Simulation summary

formula & case & functional & remark & vertical level above valence band of β-Ga2O3 (charge +1 to +2) [eV] & relaxation energy after the vertical transition (charge +1 to +2) [eV] & mass-weighted displacement ΔQ between the charge states (+2/+1) [amu^½ Å] \\
\hline
O vacancy near the amorphous SiO2/β-Ga2O3(-201) interface & 1.0 Å into the β-Ga2O3 from interface 1, at a site bonded to 3 Ga + 1 Si & HSE06 hybrid DFT & one site in one model; a metastable level; not converged with the cell's size; this method missed its lab check; includes rebonding & 2.63 & 1.30 & 7.6 \\